Calculated properties

free-standing (011) slab of monoclinic (P21/c) Hf₀.₅Zr₀.₅O₂ with 8 cation layers, alternating Hf and Zr planes, 2×1 supercell, clean surfaces | r²SCAN+rVV10 (remark: not checked against measurements) | cation layer 1–2 spacing (surface layer = 1, avg. of both sides): 1.269 Å | cation layer 2–3 spacing (surface layer = 1, avg. of both sides): 2.273 Å | cation layer 3–4 spacing (surface layer = 1, avg. of both sides): 1.484 Å | cation layer 4–5 spacing (surface layer = 1, avg. of both sides): 2.180 Å
electron-induced dipolar dissociation of gaseous Si₃H₈ into H⁻ and SiH(SiH₃)₂⁺ | PBE0-D3(BJ)//ωB97X-D3(BJ) (remark: not checked against measurements) | thermodynamic energy threshold E_thr at 0 K: 10.36 eV
m-HfO₂, Br hopping between interstitial positions, path: the lowest for long-range travel within one plane, charge +1 | r2SCAN (remark: a rival form or path lies close; not checked against measurements) | minimum eigenvalue of ΔPij = Pij(saddle) − ⟨Pij(ground state)⟩, averaged over orientations, P being the elastic dipole tensor (positive for expansion): -8.8 eV | middle eigenvalue of ΔP = P_saddle − ⟨P_ground state⟩, with ⟨ ⟩ the average over orientations (positive for lattice expansion): 11.1 eV | largest principal value of the saddle-point elastic dipole tensor relative to the orientationally averaged ground-state dipole tensor (positive for lattice expansion): 25.9 eV
C40 TaSi2(0001) / 4 atomic planes of hcp Ru(0001) / C40 TaSi2(0001) junction, listed bottom to top, 1:3:1 surface-cell match, strain ≤ 1.3%, close-packed rows parallel | RPBE (remark: the same calculation in r2SCAN missed its lab check; an idealized interface; a lower structure may exist) | Dupré work of adhesion WA between Ru and the TaSi₂ on top of it: 4.45 J/m2
bare AlN (112̄0) surface, neutral Y atom on Al's site, computational cell spanning 1.07 nm^2 | r²SCAN+rVV10 (remark: its k-points omit Γ, so the gap may be too wide) | highest occupied level of the slab (with Y in the third atomic layer, relative to vacuum): -5.97 eV | lowest unoccupied level of the slab (with Y in the third atomic layer, relative to vacuum): -2.04 eV | highest occupied level of the slab (with Y in the fourth atomic layer, relative to vacuum): -5.97 eV | lowest unoccupied level of the slab (with Y in the fourth atomic layer, relative to vacuum): -2.11 eV
amorphous In-Ga-Zn oxide (In:Ga:Zn = 2:3:1), Ga atom (bonded to 5 O; 2.58 Å from the defect) at interstitial H (charge +1; as a hydroxyl; nearest metals Ga at 2.6 Å, Zn at 2.6 Å, Ga at 2.6 Å, Ga at 2.9 Å and Ga at 3.3 Å) | HSE06 on r²SCAN geometries (remark: such values missed their lab check; a learned potential made the glass; the sign means little, as η is near 1) | C_Q (e²qQ/h) of ⁷¹Ga: -19.4 MHz
the gas-phase dissociative electron attachment e⁻ + RuBr2(CO)3 → RuBr2(CO)2⁻ + CO | B2GP-PLYP-D3(BJ)//ωB97X-D3(BJ) (remark: not checked against measurements) | thermodynamic energy threshold E_thr at 0 K: -1.84 eV
gaseous CoOF, name: fluorooxocobalt | B2GP-PLYP-D3(BJ)//ωB97X-D3(BJ) (remark: not checked against measurements) | vertical first electron affinity: 2.40 eV | AEA: 2.41 eV | first VDE of the corresponding monoanion: 2.48 eV
gas-phase reaction ZnMe2 + HF → ZnMeF + CH4 | PBE0-D3(BJ) | imaginary frequency of the transition state (absolute value): 1016 1/cm | d(F-H) of the breaking bond in the transition state: 1.174 Å | d(Zn-C) of the breaking bond in the transition state: 2.116 Å | d(C-H) of the forming bond in the transition state: 1.402 Å | d(Zn-F) of the forming bond in the transition state: 2.070 Å
amorphous Al₂O₃ surface bearing 7.2 OH groups per nm², Mo(CO)6 adsorbed on a full inhibitor layer of hexafluoroacetylacetone (enol) (bound by Hhfac + OH* → C5HO2F6* + H2O; 2.7 per nm²), less one molecule per cell,, 1.11 nm² periodic slab model | transition-state theory on optB88-vdW//r²SCAN+rVV10 (remark: not checked against measurements; one patch of a glass that a learned potential made; the slab has a lower form; with estimated vibrations) | Arrhenius activation energy Ea,des for desorption of the intact molecule, T = 250 °C: 0.59 eV | common logarithm of k_des in s⁻¹ for the molecularly adsorbed species leaving intact at 150 °C: 9.3 | common logarithm of k_des in s⁻¹ for the molecularly adsorbed species leaving intact at 250 °C: 10.7 | common logarithm of k_des in s⁻¹ for the molecularly adsorbed species leaving intact at 350 °C: 11.6
ClF₃ on clean Si(100)-p(2×2) with buckled dimers, coverage 0.85 per nm², reacted: split into Cl (on Si) and 3 × F (on Si), 3 Cl-F bonds opened | r²SCAN+rVV10 | adsorbate Bader charge (all original atoms): -3.39 e | vacuum level shift upon adsorption: 0.55 eV
the gas-phase dissociative electron attachment e⁻ + SiHI2 → SiI2 + H⁻ | CCSD(T)//ωB97X-D3(BJ) (remark: not checked against measurements) | thermodynamic energy threshold E_thr at 0 K: 1.38 eV
gaseous Si(OH)(OtBu)⁺, doublet, cation of: (tert-butoxo)(hydroxo)silicon | ωB97X-D3(BJ) | energy of zero-point vibrations: 3.831 eV
amorphous In-Zn oxide (In:Zn = 1:3), O atom (bonded to 1 In and 3 Zn; 3.47 Å from the defect) at interstitial H (charge -1; as a hydroxyl; nearest metals In at 2.4 Å, Zn at 2.5 Å, Zn at 2.6 Å, Zn at 2.8 Å and Zn at 2.9 Å) | r2SCAN (remark: such values missed their lab check; a learned potential made the glass; it may ionize in a larger cell; metals trap two of the electrons, and in HSE06 such forms are almost never as stable as charge +1; includes a lasting rearrangement of the glass; the sign means little, as η is near 1) | ¹⁷O quadrupolar coupling constant C_Q: -3.27 MHz | ηQ: 0.99
rutile SnO2 (P42/mnm), N on O's site next to N on O's site, in its lowest form at each charge | DD-r²SCAN (remark: the supercell may bias an open shell's anisotropy; not checked against measurements) | biaxial strain coefficient of the formation energy, (001) plane, tensile strain positive, charge state q = 0: -107 meV/% | strain derivative of the defect formation energy for uniaxial stress along [100] (tensile strain positive), charge state 0, minimum over defect orientations: -25 meV/% | dE_f/dε for uniaxial stress ∥ [100] (ε > 0 in tension, q = 0, max. over orientations): -18 meV/%
splitting of surface-bound Ta(NH₂)(HF)F into surface-bound Ta(NH₂)F and HF on the nitrogen-terminated (101̄1) face of the epsilon phase of TaN | optB88-vdW//rev-vdW-DF2 (remark: the same calculation in rev-vdW-DF2 missed its lab check; freeing the products takes more than this barrier; a reactant or product has no intact minimum) | activation barrier relative to the adsorbed reactant: 0.03 eV
reaction Rh(C2H4)2Cp(g) + 2 AlH(CH3)2(g) → RhAl(s) + AlCp(g) + 1/3 CH2CHCCH(g) + 2 C2H4(g) + H2(g) + 8/3 CH4(g) | RPBE//rev-vdW-DF2 (remark: this method missed its lab check, putting depositions too far uphill) | ΔEel for the reaction: -2.67 eV | free energy change of the reaction at 200 °C, 1 bar of each gas: -4.81 eV | free energy change of the reaction at 300 °C, 1 bar of each gas: -5.24 eV | free energy change of the reaction at 400 °C, 1 bar of each gas: -5.66 eV
Pd2Al3 (P-3m1), Al on Pd's site | r²SCAN + dilute-defect thermodynamics with r²SCAN vibrations (remark: not checked against measurements) | log₁₀ of the thermal-equilibrium defect concentration per lattice site at 400 °C at exact stoichiometry: -4.4 | log10 of the equilibrium defect concentration per lattice site at 400 °C with 0.2 at.% excess Al: -2.7 | log10 of the equilibrium defect concentration per lattice site at 400 °C with 0.2 at.% excess Pd: -6.8
gas-phase dissociation B(NHMe)3 → B(NHMe)2 + NHMe | B2GP-PLYP-D3(BJ)//ωB97X-D3(BJ) (remark: not checked against measurements) | energy required to break the bond at T = 0 K: 5.01 eV
gas-phase dissociative ionization e⁻ + Al(nBu)Cl2 → AlCl2⁺ + nBu + 2 e⁻ | CCSD(T)//ωB97X-D3(BJ) (remark: not checked against measurements) | thermodynamic energy threshold E_thr at 0 K: 11.26 eV
amorphous In-Ga-Zn-O (In:Ga:Zn = 2:1:1), O atom (bonded to 2 In and 1 Ga; 2.94 Å from the defect) at an O vacancy holding one H (charge +1; as H on metal; the missing O was bonded to 3 In and 1 Zn; nearest metals Zn at 1.9 Å, In at 2.1 Å, In at 2.5 Å, In at 2.6 Å and Zn at 3.5 Å) | r2SCAN (remark: not checked against measurements; a learned potential made the glass; without the cell's charged background, about 0.2 eV higher per unit of positive charge; with the core hole its sign may differ) | ΔEB(O 1s, initial state) with respect to the pristine-film O average: 0.01 eV | initial-state chemical shift of the O 1s XPS binding energy from the same atom's defect-free value: 0.20 eV
gaseous PtHMe(cod), cod: 1,5-cyclooctadiene | ωB97M-V//PBE0-D3(BJ) | multiplicity of the most stable spin state: 1
pair of Ru(0001) electrodes separated by amorphous HfO₂, O atom (bonded to 4 Hf at 2.18 to 2.33 Å; 2.2 Å from the defect's centre; 4.6 Å into the amorphous HfO2 from the electrode's outer plane) at an O vacancy (3.3 Å into the amorphous HfO2 from the electrode's outer plane) in a stack | r²SCAN ΔSCF (remark: atoms' shifts narrowly missed their lab check; one small model of the interface; the stack has a lower, rebuilt form; the oxide's binding energies are probably too high) | O 1s core-electron binding energy (CEBE) from the Fermi level, with one-line calibration to experiment: 531.12 eV
α-cristobalite SiO2(101) with 4.9 single silanols per nm², etch step (*O)3SiH + HF(g) + H2O(g) → (*O)3SiF + H2(g) + H2O(g) (HF replacing H, with H2O as the proton's relay), 1.63 nm² cell | r²SCAN+rVV10 | equilibrium length of the product's new Si-F bond: 1.58 Å